Simulation summary

Ag2Li2TiS4 in #121, under uniaxial strain of -2% in the [001] direction by r2SCAN -> computed min. direct gap 2.243 eV